Crystal	System	Method	Mean B–Si distance over 3 neighbors of the defect B atom in a 64-site cell with one k-point [angstrom]
elemental silicon (Si)	$\mathrm{Te_{Si}}$–$\mathrm{B_{Si}}$, q = +1, C3v	PBEsol at r2SCAN's lattice	2.078